Calculations on an In atom (bonded to 5 O; 2.12 Å from the defect) at an O vacancy holding one H (charge +1; as H on metal; the missing O was bonded to 3 In and 1 Ga; nearest metals In at 1.9 Å, In at 2.1 Å, Ga at 2.4 Å, In at 2.4 Å and Ga at 3.3 Å) in amorphous InGaZnO4 (a-InGaZnO4) with DFT-r2SCAN (remark: not checked against measurements; a learned potential made the glass; includes a lasting rearrangement of the glass; without the cell's charged background, about 0.2 eV higher per unit of positive charge; with the core hole its sign may differ) yield an initial-state contribution to the In 1s binding energy shift from the average over In atoms in the defect-free film of 0.42 eV and a ΔE_B(In 1s, initial state) with respect to the same site in the defect-free cell of 0.32 eV.